Simulation summary

crystal, space group, system, theory, result
tetragonal Fe3GaAl2, "P4/mmm, no. 123", -2.4% (001) biaxial strain, PBEsol, D(E) averaged from about 0.2 eV below to about 0.2 eV above EF 1.087 states/eV per atom; spin polarization ratio near the Fermi energy -71.50 %; maximum atom-resolved spin moment 0.784 Bohr magnetons; energy relative to the unstrained structure 10.95 meV/atom; mean in-plane stress σ∥ (positive = tensile) -6.395 GPa
orthorhombic NbW, "Cmme, no. 67", -, HSE06, D(E) averaged from about 0.2 eV below to about 0.2 eV above EF 0.573 states/eV per atom; average Fermi velocity 6.464 10⁵ m/s
Mo2CoB2, Immm, +1% biaxial strain in the (001) plane, PBEsol, D(E) averaged from about 0.2 eV below to about 0.2 eV above EF 0.530 states/eV per atom; energy relative to the unstrained structure 4.071 meV/atom; mean in-plane stress σ∥ (positive = tensile) 6.428 GPa
tetragonal Mg2ZrPt3, "P4/mmm, no. 123", lattice fixed to that of Mg2TaPt3, mBEEF, D(E) averaged from about 0.2 eV below to about 0.2 eV above EF 0.367 states/eV per atom